Calculated properties

formula & system & functional & minimum non-bonding separation of adsorbate N from surface C [Å] & largest C-H bond length change, adsorbed minus free molecule [Å] \\
\hline
HNMe2 adsorbed on a free sheet of graphene & coverage 0.77 per nm², intact & r2SCAN+rVV10 & 3.27 & -0.011 \\